Simulation summary

low-density amorphous structure of InGaZnO₄ at 5.24 grams per cubic centimetre, Zn atom (bonded to 4 O at 1.92 to 2.18 Å), quenched structure 4, no defects / r2SCAN with semicore states (remark: such values missed their lab check; a learned potential made the glass) / quadrupole coupling C_Q of ⁶⁷Zn: 32.2 MHz
pair of neutral Be and F atoms in vacuum, energies in the center-of-mass system, collision at zero impact parameter, lowest state found / scalar-relativistic MP2 (remark: not checked against measurements) / distance of closest approach (at 1000 eV): 0.1894 Å / distance of closest approach (at 3000 eV): 0.0984 Å
bare Cu(111) versus dried amorphous SiO2, with strained, exposed Si and 1.4 free OH per nm², initial uptake of (cyclopentadienyl)tris(dimethylamido)hafnium with no inhibitor, precursor pressure at the surface 10 Pa / transition-state theory on r2SCAN+rVV10 (no better than guessing on published processes) (remark: this method missed its lab check on sticking probabilities; first steps on ideal surfaces, not a film's selectivity; one patch of a glass that a learned potential made; the slab has a lower form; this approach missed its lab check on selectivity; uptake on Cu(111) may be too high; uptake on dried SiO2 may be too high) / log10 of the uptake rate on Cu(111) over that on dried SiO2 (150 °C): 0.0 / log10 of the uptake rate on Cu(111) over that on dried SiO2 (250 °C): -0.1 / log10 of the uptake rate on Cu(111) over that on dried SiO2 (350 °C): -0.8
HfSiO4 in I41/amd, F on O's site next to Si on Hf's site, charge -1, C1 symmetry / PBEsol at r2SCAN's lattice / bond length F-Si (at the defect): 1.628 Å
4-atom cobalt nucleus on the clean RuO₂(110) surface, minimum-energy configuration found, non-reacted with the surface / RPBE (remark: the same calculation in r2SCAN+rVV10 missed its lab check; rests on an intact structure that is metastable against reacting with the surface; the slab's magnetism may be an artefact) / energy to detach one atom as an isolated adatom: 0.78 eV / energy to split into adsorbed clusters of 2 and 2 atoms: 1.47 eV
layered hexagonal (held flat) AlN with Lu on 4.17% of the cation sites, stress-free, one quasi-random Al46Lu2N48 cell / DFT (LDA) (remark: not checked against measurements) / lattice constant a: 3.301 Å / lattice constant c: 4.138 Å
clean w-ZnO(101̄0), reaction ZnCl2* + PEt3(g) → ZnCl2(PEt3)* at a top Zn atom (originally bonded to 3 O), 1.34 nm² supercell / r2SCAN+rVV10 (remark: not checked against measurements; a state may be metastable) / reaction energy of the ligand's uptake: -1.72 eV
the aqueous cleavage of the Mo-O bond of MoO2(OH)-OMoO2OH (a cluster model of MoO3) by HO2⁻ (keeping its O-O bond), 3 further explicit waters, etchant at 1 mol/L, a path on which the metal first binds the new group / LC-ωPBE-D3(BJ)/SMD//B3LYP-D4 (remark: this method missed its lab check; the vibrations don't confirm a saddle; the metal has fewer neighbors than in many solids, so may react far more easily than its film; the metal may hold too few waters; ωB97M-V's barriers on metals are below measured ones; forms with a further bridge, which can be much lower, were left out) / Gibbs energy barrier at 25 °C (largest rise from the reactants or any minimum reached first): 53.0 kJ/mol / log10 of the Eyring rate per bond in s⁻¹ (25 °C, 1 mol/L of etchant): 3.5
single Hf impurity on a subsurface Co site 4.0 Å deep in ferromagnetic Co(0001) / RPBE on rescaled rev-vdW-DF2 geometries (remark: the same calculation in rev-vdW-DF2 missed its lab check on pure metals) / substitution energy (Hf taken from solid Hf, Co returned to ferromagnetic solid Co): 0.06 eV
rutile-type TiO₂–ZrO₂ superlattice with (100) interfaces, 3 and 3 cation planes in turn, stress-free, space group P2, the ideal rutile cell's axes, single domain at 0 K and fixed strain / DFT (LDA) (remark: the same calculation in r2SCAN+rVV10 missed its lab check; the cell is polar, so this may be a frozen ferroelectric's response; undoped rutile TiO2 comes out much too soft) / permittivity between fields of ±1 MV/cm (normal to the layers): 44.1 / polarization induced by 1 MV/cm (normal to the layers): 3.81 μC/cm² / energy density stored at 1 MV/cm (normal to the layers): 1.91 J/cm³
tungsten silicide in #139, W_Si / RPBE + defect scattering theory (remark: not checked against measurements; only the initial slope, as a whole at.% may add far less; may not be converged with the cell's size; spin-orbit coupling would change it) / residual resistivity in the dilute limit (averaged over directions): 57.4 μΩ cm per at.%
alpha-quartz SiO2 in P3221, interstitial H next to interstitial H, net spin 1 μB at charge -1 and 0 μB at charge -2 / HSE06 + one-dimensional multiphonon theory (remark: one charge is never the lowest (negative U); the pair isn't bound at some charges; one vibration describes it poorly; the repulsion is overstated; depends on where the coupling is taken; such values missed their lab check badly, and real capture can be far faster) / direct multiphonon capture cross-section at 300 K (electron capture at charge -1): 9.3e-21 cm² / direct multiphonon capture cross-section at 150 K (electron capture at charge -1): 3.1e-22 cm² / direct multiphonon capture cross-section at 450 K (electron capture at charge -1): 4.6e-20 cm² / direct multiphonon capture coefficient at 300 K (electron capture at charge -1): 1.6e-13 cm³/s / activation energy of the capture cross-section near 300 K (electron capture at charge -1): 0.11 eV